Simulation summary

LDA run on Se2Sn5Te3 in R-3m, +2.4% uniaxial strain along [0001] finished: strain energy per atom = 1.925 meV/atom, stress along the uniaxial loading direction (positive for tension) = 0.934 GPa
PET-OMAD-S (machine-learned potential) run on rutile-type ruthenium oxide, -3.6% biaxial strain in the (001) plane finished: strain energy per atom = 37.30 meV/atom, mean in-plane stress (negative in compression) = -17.23 GPa
r2SCAN run on MgZn2Te3 in Cm, +1% uniaxial strain along [100] finished: strain energy per atom = 0.513 meV/atom, stress along the uniaxial loading direction (positive for tension) = 0.541 GPa
MACE-MPA-0 (machine-learned potential) run on BaCuFeO5Y in P4mm, +3% uniaxial strain along [001] (remark: doubtful: it relaxed to a cell whose proportions differ from the given one's by over 8%) finished: strain energy per atom = 3.183 meV/atom, stress along the uniaxial loading direction (positive for tension) = 2.466 GPa
WC run on CdF6Li2Zn in R3, +2.4% uniaxial strain along [11-20] finished: strain energy per atom = 1.535 meV/atom, stress along the uniaxial loading direction (positive for tension) = 1.896 GPa
r2SCAN run on Al2As5B2In4Sb3 in Amm2, +1.12% shear strain between [100] and [010] finished: strain energy per atom = 0.238 meV/atom, shear stress σs = 0.266 GPa
r2SCAN run on Ge3Ni4Si in Pmn21, -1.5% uniaxial strain along [001] (remark: doubtful) finished: strain energy per atom = 1.109 meV/atom
PBEsol run on Co3Fe2Pt in Cmmm, +1.6% biaxial strain in the (100) plane (remark: doubtful) finished: strain energy per atom = 7.762 meV/atom